ordered Zr0.5Ti0.5S2 [P2/c] was studied in PET-OMat-S (machine-learned potential), where its volume per atom equals 22.6 Å^3/atom. Within MACE-MPA-0 (machine-learned potential), K3ClI2 [P-3m1] ((11-20)-plane biaxial strain: +2.4%, cell clamped out of plane) is found to have a strain energy E_s of 4.132 meV/atom and a mean in-plane stress (negative in compression) of 0.636 GPa. Ga4PAs3 [R3m] was studied in DFT-PBEsol, where its volume per atom equals 22.0 Å^3/atom. A sheet of I was studied in MS2, where its near-Fermi-level density of states (DOS, window half-width ≈ 0.4 eV) equals 0.439 states/eV per atom. GaBNAs [P3m1] was studied in r²SCAN+rVV10, where its near-Fermi-level density of states (DOS, window half-width ≈ 0.2 eV) equals 0.204 states/eV per atom and its avg. Fermi velocity v_F equals 10.44 10⁵ m/s. Within HSE06@PBE, α-Zn3P2 [P42/nmc] is found to have a computed smallest valence-to-conduction band gap at the same k-point of 1.034 eV. As measured, it has a band gap of 1.5 eV. ordered Na1.5Li1.5Bi [P3m1] was studied in RPBE (remark: doubtful: the gap is so narrow that the bands may be crossed or inverted), where its computed energy gap equals 0.02 eV. Within B3LYP, MgCd2ZnO4 [Cm] (uniaxially strained by -2.25% along [100]) is found to have a computed energy gap of 2.30 eV. Sn2LaNbO6 [Fm-3m] was studied in DFT-PBE, where its electron effective mass equals 0.27 m0. cubic BaTiO3 [Pm-3m] ((111)-plane biaxial strain: +2%, cell clamped out of plane) was studied in GW (G₀W₀@PBEsol), where its computed energy gap equals 2.86 eV. Experiment gives unstrained BaTiO3 (Pm-3m) a band gap of 3.41 eV (thermal gap from high-temperature equilibrium conductivity (above 600 C), conductivity minimum vs PO2). Within DFT-PBEsol, ScGaInAlO6 [Cm] (uniaxially strained by -0.8% along [010]) is found to have a strain energy E_s of 0.635 meV/atom and a longitudinal stress in uniaxial tension (+) or compression (−) of -1.987 GPa. Nb2CN [C2/m] (ε_biax = -1.5% in the (001) plane) was studied in PET-OMat-S (machine-learned potential), where its strain energy E_s equals 9.394 meV/atom and its mean in-plane stress (negative in compression) equals -9.184 GPa.